DFT results

crystal	case	theory	distance from Sn to Ge (the 4 nearest Ge) [Å]	stretching force constant between Sn and Ge (the 4 nearest Ge) [eV/Å²]
alpha-Ge	Sn_{Ge}, charge-neutral	DFT (r2SCAN)	2.59	7.3